First-principles data

DFT-PBE predicts that beta-Ge₃N₄ has a calculated E_gap of 2.17 eV. DFT-PBE gives orthorhombic ordered Hf₀.₅Zr₀.₅GeO₄ (space group #47) a hole eff. mass (directional harmonic avg.) of 2.189 mₑ, a Hill-averaged shear modulus GH of 97.03 GPa and a Hill-averaged Young's modulus of 249.1 GPa. DFT-r2SCAN gives monoclinic IrPt₂PdSi₄ (iridium platinum palladium silicide) (space group #6) a calculated E_gap of 0.00 eV. PET-OMat-S (machine-learned potential) gives tetragonal K₂PtBr₄ (potassium platinum bromide) (space group #123) (biaxially strained by +2.4% in the (001) plane) a strain energy of 2.868 meV per atom and a ⟨σ∥⟩ (tension positive) of 0.502 GPa. PET-OMat-S (machine-learned potential) gives tetragonal intermetallic MnFePtNi₅ (space group #123) ((100) in-plane biaxial strain of -3%, no out-of-plane cell relaxation) a strain energy of 24.16 meV per atom and a ⟨σ∥⟩ (tension positive) of -13.64 GPa. DFT-r2SCAN gives HfZr2TiN4 (space group Pmm2) (+1.5% uniaxial strain along [100]) a density of states N(E) averaged over approximately EF ± 0.2 eV of 0.364 states/eV per atom. MACE-MPA-0 (machine-learned potential) gives monoclinic CdGe₂SiS₅ (space group #8) an average volume per atom of 21.9 Å³ per atom. When CuInSe2 (I-42d) is measured, a = 5.782, c = 11.564 Å (chalcopyrite) and the density is 5.77 g/cm³ (chalcopyrite). DFT-PBEsol gives chalcopyrite CuInSe₂ (space group #122) a lattice parameter a of 5.762 angstrom, a c of 11.60 angstrom, a density ρ of 5.801 g/cm³, an avg. NN distance rNN of 2.449 angstrom, a min. Se–1NN distance of 2.393 angstrom and a distance from selenium to the furthest atom in its first coordination sphere of 2.619 angstrom.